gaseous MgHCl (name: chlorohydridomagnesium) was studied in binary-encounter-Bethe (BEB) theory on G0W0 levels//ωB97X-D3(BJ) (remark: this method missed its lab check), where its maximum total ionisation cross section by electron impact equals 7.01 Å².
gaseous Sn(NEtMe)2 (name: bis(ethylmethylamido)tin) was studied in binary-encounter-Bethe (BEB) theory on G0W0 levels//ωB97X-D3(BJ) (remark: this method missed its lab check), where its maximum total ionisation cross section by electron impact equals 28.0 Å².
Within binary-encounter-Bethe (BEB) theory on G0W0 levels//ωB97X-D3(BJ), gaseous WCl3(NH2) (name: amidotrichlorotungsten) (remark: not checked against measurements) is found to have a maximum total ionisation cross section by electron impact of 18.7 Å² and an incident electron energy at maximum ionization cross section of 69 eV.
Within binary-encounter-Bethe (BEB) theory on G0W0 levels//ωB97X-D3(BJ), gaseous AsO2H (name: hydridodioxoarsenic) (remark: this method missed its lab check) is found to have a maximum total ionisation cross section by electron impact of 6.75 Å².
Within binary-encounter-Bethe (BEB) theory on G0W0 levels//ωB97X-D3(BJ), gaseous IrOF3 (name: trifluorooxoiridium) (remark: not checked against measurements) is found to have a maximum total ionisation cross section by electron impact of 9.84 Å² and an incident electron energy at maximum ionization cross section of 106 eV.
Within binary-encounter-Bethe (BEB) theory on G0W0 levels//ωB97X-D3(BJ), gaseous Ir(CO)(PMe3) (name: carbonyl(trimethylphosphine)iridium) (remark: not checked against measurements) is found to have a maximum total ionisation cross section by electron impact of 25.3 Å² and an incident electron energy at maximum ionization cross section of 69 eV.
gaseous Sb(CF3) (name: (trifluoromethyl)antimony) was studied in binary-encounter-Bethe (BEB) theory on G0W0 levels//ωB97X-D3(BJ) (remark: this method missed its lab check), where its maximum total ionisation cross section by electron impact equals 9.25 Å².
gaseous IrCl2Br2 (name: dibromodichloroiridium) was studied in binary-encounter-Bethe (BEB) theory on G0W0 levels//ωB97X-D3(BJ) (remark: not checked against measurements; a ground state's spin is unsure), where its maximum total ionisation cross section by electron impact equals 21.3 Å² and its incident electron energy at maximum ionization cross section equals 66 eV.